Calculations on the etch step (*O)2SiF2 + H2S(g) → (*O)SiF2(SH) + *OH (H2S breaking the Si-O back bond; once the site has reacted with 1 HF) on amorphous SiO$_{2}$ with a surface OH concentration of 4.1 × 10¹⁴ cm⁻² (at the Si atom initially bonded to two F (1.57, 1.58 Å) and two O (1.60, 1.61 Å), 1.61 Å bond cleaved, 1.45 nm² surface cell) with r²SCAN+rVV10 (remark: this method missed its lab check on barriers; one patch of a glass that a learned potential made; one site of one small amorphous model; the surface is metastable, as it has a lower form) yield an activation barrier (from the adsorbed state) of 1.66 eV, a transition-state energy (relative to the separated reactants) of 1.26 eV and a reverse barrier of 0.97 eV.

Calculations on an O atom (bonded to 3 Ga at 1.88 to 1.91 Å) in amorphous In-Ga-Zn oxide (In:Ga:Zn = 2:2:1) (defect-free, quenched sample 1) with LAK on r²SCAN geometries (remark: such values missed their lab check; a learned potential made the glass) yield a quadrupole coupling C_Q of ¹⁷O of 5.45 MHz.

With rev-vdW-DF2, we obtain for the reaction SiHF2* → SiF2* + H* on W(110) (remark: this method missed its lab check) an activation barrier from the adsorbed reactant of 0.09 eV.

With r²SCAN with HSE06 band edges, we obtain for a Cl$_\text{P}$ center in zinc-blende gallium(III) phosphide (F$\bar{4}$3m) (each chemical potential set to the energy per atom of the pure element) (remark: not checked against measurements) a formation energy with Fermi level in mid gap of 1.33 eV and a most stable charge with Fermi level in mid gap of 2 e.

Calculations on an O atom (neighbours Zn at 1.97 Å (which has 4 O), Zn at 2.04 Å (3 O), Zn at 2.07 Å (4 O), In at 2.13 Å (5 O); 2.78 Å from the defect) at an O vacancy (charge 0; the missing O was bonded to 1 Ga and 2 Zn; nearest metals Zn at 1.6 Å, Ga at 1.7 Å, Zn at 1.8 Å, Zn at 2.7 Å and Zn at 3.3 Å) in amorphous InGaZnO4 with HSE06 ΔSCF on r²SCAN geometries (remark: not checked against measurements; a learned potential made the glass) yield a core-level O 1s binding-energy shift (relative to its element's mean in the defect-free film) of 0.38 eV.

Calculations on the Ga–Au pair (neutral atoms, isolated) (zero of energy at infinitely separated atoms, lowest electronic state obtained) with scalar-relativistic MP2 (remark: not checked against measurements) yield an interaction energy (0.9 Å apart) of 312.3 eV, an interaction energy (1 Å apart) of 196.5 eV, an interaction energy (1.1 Å apart) of 123.9 eV, an interaction energy (1.2 Å apart) of 77.29 eV, an interaction energy (1.3 Å apart) of 47.54 eV and an interaction energy (1.4 Å apart) of 28.69 eV.

Calculations on adsorbed MoO$_{2}$Cl$_{2}$ on the hydroxylated ($\bar{1}$11) surface of monoclinic ZrO$_{2}$, with 4.5 bridging OH groups per nm² (non-dissociative adsorption, θ = 0.75 nm⁻²) with HSE06-D3//r²SCAN+rVV10 (remark: not checked against measurements; a bond of the surface opens) yield an adsorption energy (negative if bound) of -2.87 eV.

With HSE06 (partly with r²SCAN force constants) + T-matrix and Boltzmann transport, we obtain for an As$_\text{Al}$ center in wurtzite aluminum nitride (neutral defects at 1e20 cm⁻³) (remark: the same calculation in r2SCAN missed its lab check) a lattice thermal conductivity at 300 K (perpendicular to c) of 119 W/(m K) and a lattice thermal conductivity at 300 K (along c) of 116 W/(m K).